Calculated properties

InAuYb(10-10) surface (P-62m) (top layer InAuYb, then In) was studied in r²SCAN, where its work function equals 3.6 eV. Within r²SCAN, GaMgN(001) surface (P4/nmm) (top layer Ga, then N) is found to have a work function of 5.2 eV. Ni4Ti3P4(001) surface (Pm) (top layer a half layer of P, then Ni, Ni, P and Ti) was studied in r²SCAN, where its work function equals 4.8 eV. Within r²SCAN, Zr3GeN(130) surface (Cmcm) (top layer Ge, then Zr) is found to have a work function of 3.8 eV. Within r²SCAN, OsLa3(010) surface (Pnma) (top layer La, then LaOs) is found to have a work function of 2.6 eV. Within r²SCAN, the (100) surface of GdAl (Cmcm) (ending in Gd over 2 Al) is found to have a work function of 2.8 eV. A15 IrTi3(100) surface (top layer Ti2Ir, then Ti) was studied in r²SCAN, where its work function equals 4.3 eV. RhPtCa2O6(001) surface (C2/m) (top layer CaO, then O) was studied in r²SCAN, where its work function equals 3.5 eV. Sc2Y(100) surface (C2/m) (top layer Y, then Sc) was studied in r²SCAN, where its work function equals 3.0 eV. Al2Pd3Sr(10-11) surface (P6/mmm) (top layer a half layer of Pd, then Al) was studied in r²SCAN, where its work function equals 3.9 eV. Nb3S5(001) surface (P1) (top layer Nb, then S and S) was studied in r²SCAN, where its work function equals 4.4 eV. Within r²SCAN, Ta2Ti2C3(001) surface (C2/m) (top layer Ti, then C) is found to have a work function of 3.2 eV.